Calculated properties

TiCo₄Al (F4̄3m); r²SCAN; real part of the dielectric constant at a wavelength of 633 nm: -6.4; Im(ε) at 633 nm: 25
CoPt₂Te₆ (C2/m); r2SCAN+rVV10; real part of the dielectric constant at a wavelength of 633 nm: 7.8; Im(ε) at 633 nm: 19
Sr2Pd3ZnSb4 (P-4m2); r²SCAN; real part of the dielectric constant at a wavelength of 633 nm: 0.13; Im(ε) at 633 nm: 7.5
Zr₂Ir₃PtSi₄ (P4̄m2); r²SCAN; real part of the dielectric constant at a wavelength of 633 nm: 2.0; Im(ε) at 633 nm: 19
Pd₅BiTe (P4/mmm); r²SCAN; real part of the dielectric constant at a wavelength of 633 nm: -5.9; Im(ε) at 633 nm: 15
Sc₃CoGa₅ (P6̄2m); r²SCAN; real part of the dielectric constant at a wavelength of 633 nm: 7.2; Im(ε) at 633 nm: 29
La₂Zn₂Al (C2/m); r²SCAN; real part of the dielectric constant at a wavelength of 633 nm: -3.3; Im(ε) at 633 nm: 24
MgNi₄Al₃ (R3̄m); r²SCAN; real part of the dielectric constant at a wavelength of 633 nm: -0.99; Im(ε) at 633 nm: 8.5
Ti₈Al₄CO₃ (P3̄m1); r²SCAN; real part of the dielectric constant at a wavelength of 633 nm: 2.9; Im(ε) at 633 nm: 23
Ca₅MgGa₄ (P4/mmm); r²SCAN; real part of the dielectric constant at a wavelength of 633 nm: -9.6; Im(ε) at 633 nm: 9.1
CaIrAs (I4₁md); r²SCAN; real part of the dielectric constant at a wavelength of 633 nm: -0.12; Im(ε) at 633 nm: 12
MgNi₆Al₅ (Immm); r²SCAN; real part of the dielectric constant at a wavelength of 633 nm: -0.10; Im(ε) at 633 nm: 7.6
CaLaCuAl7 (P4mm); r²SCAN; real part of the dielectric constant at a wavelength of 633 nm: 0.01; Im(ε) at 633 nm: 33
WCr4Ir (F-43m); r²SCAN; real part of the dielectric constant at a wavelength of 633 nm: -7.0; Im(ε) at 633 nm: 49
NiGe4 (P4/mmm); r2SCAN+rVV10; real part of the dielectric constant at a wavelength of 633 nm: -8.8; Im(ε) at 633 nm: 28
Hf₄GaBi (I422); r²SCAN; real part of the dielectric constant at a wavelength of 633 nm: 6.2; Im(ε) at 633 nm: 16
La3Ni2Pt2Ge4 (Immm); r²SCAN; real part of the dielectric constant at a wavelength of 633 nm: 1.9; Im(ε) at 633 nm: 11
Pt₆CuSn (P4/mmm); r²SCAN; real part of the dielectric constant at a wavelength of 633 nm: -7.8; Im(ε) at 633 nm: 35
MgIn₆Sn (P4/mmm); r²SCAN; real part of the dielectric constant at a wavelength of 633 nm: -44; Im(ε) at 633 nm: 18
BaCuAgAs₂ (I4̄m2); r²SCAN; real part of the dielectric constant at a wavelength of 633 nm: 3.8; Im(ε) at 633 nm: 13
La₂RhPd₃As₄ (P4̄m2); r²SCAN; real part of the dielectric constant at a wavelength of 633 nm: 2.2; Im(ε) at 633 nm: 13
DyCuAl (P-62m); r²SCAN; real part of the dielectric constant at a wavelength of 633 nm: -0.50; Im(ε) at 633 nm: 19
ScZr₃P₄ (P2/c); r²SCAN; real part of the dielectric constant at a wavelength of 633 nm: 2.2; Im(ε) at 633 nm: 8.0
Hf₂GeSb₃ (P4̄m2); r²SCAN; real part of the dielectric constant at a wavelength of 633 nm: 14; Im(ε) at 633 nm: 23